r2SCAN meta-GGA run on YScIn in P4/nmm finished: resistivity ρ at 300 K = 136 micro-ohm cm